Simulation summary

## MnCo2Al2Ga2 [No. 99], superlattice with 1/1 periodicity
PBEsol+DMFT results
calculated band gap: 0.00 eV

## In2SeS, sheet, two layers, turned 180°, S over Se
HSE06@PBE results
calculated band gap: 2.03 eV